Computed values

Ag3 Au3 Cu1 (space group Imm2)
functional: BEEF-vdW
remark: doubtful: it includes the strain energy of another functional's geometry
Ag6Cu–Au6Cu mixing energy (Immm endmembers as reference): -37.70 meV per atom

Ag1 Au5 Cu1 (space group Imm2)
functional: PET-OMat-S (machine-learned potential)
remark: doubtful: the cell and its end members may not have kept one structure
Ag6Cu–Au6Cu mixing energy (Immm endmembers as reference): -24.23 meV per atom